[LDA] hexagonal Ga₂InAs₃ (P6₃mc): formation energy from the elements = -0.3 eV atom⁻¹
[PBEsol] Cd8S4Te3Se (P3m1) (remark: doubtful: it includes the strain energy of another functional's geometry): formation energy from the elements = -0.5 eV atom⁻¹
[MACE-MPA-0 (machine-learned potential)] orthorhombic Sn₂CuAu₂Pd₃ (Pmm2): formation energy from the elements = -0.3 eV atom⁻¹
[PET-OMat-S (machine-learned potential)] trigonal Pt₃NiCo₂ (P-3m1): formation energy from the elements = 0.0 eV atom⁻¹
[PET-OMat-S+D3(BJ) (machine-learned potential)] rock-salt AgCl (Fm-3m): formation energy from the elements = -0.6 eV atom⁻¹; vs experimental value: formation enthalpy = -127 kJ/mol (cubic, 298 K)
[SCAN] TiTaW2Mo4 (R-3m) (remark: doubtful: it includes the strain energy of another functional's geometry): formation energy from the elements = -0.1 eV atom⁻¹
[PBEsol] cubic PbCs₂GeCl₆ (Fm-3m): formation energy from the elements = -1.5 eV atom⁻¹
[PBEsol] monoclinic Sn₂Cu₃Ag₃ (Pm): formation energy from the elements = 0.0 eV atom⁻¹
[PBEsol] tetragonal NbTiN₂ (P4/mmm) (remark: doubtful: it includes the strain energy of another functional's geometry): formation energy from the elements = -1.6 eV atom⁻¹
[PBEsol] Li7Mn4IrO12 (C2): formation energy from the elements = -1.8 eV atom⁻¹
[WC] monoclinic In₂CaC₂ (P2/m): formation energy from the elements = 0.8 eV atom⁻¹
[PBEsol] orthorhombic Ga₂ScY₃N₆ (Pmmm): formation energy from the elements = -1.2 eV atom⁻¹
[PBEsol] tetragonal ZrTiSr₂O₆ (I4/m): formation energy from the elements = -3.3 eV atom⁻¹
[PBEsol] rhombohedral ordered InP₀.₂₅As₀.₇₅ (R3m): formation energy from the elements = -0.2 eV atom⁻¹
[MACE-MPA-0 (machine-learned potential)] tetragonal InTlTe₅ (I-4), ordering with I-4 symmetry, 33% of pairs unlike: formation energy from the elements = -0.2 eV atom⁻¹
[PW91] Ti2GeSi3 (Amm2) (remark: doubtful: it includes the strain energy of another functional's geometry): formation energy from the elements = -0.3 eV atom⁻¹